DFT results

Bi3CsTe2Y4 (R-3m) was studied in r2SCAN+rVV10, where its mass per unit volume equals 6.66 g/cm3, its energy relative to competing phases equals 6 meV atom⁻¹, its E_coh equals 4.43 eV per atom and its D(EF) equals 0.08 per eV per atom.
Ag16Al7B8FeO32 (P1) was studied in r2SCAN, where its mass per unit volume equals 6.11 g/cm3, its energy relative to competing phases equals 89 meV atom⁻¹ and its E_coh equals 5.16 eV per atom.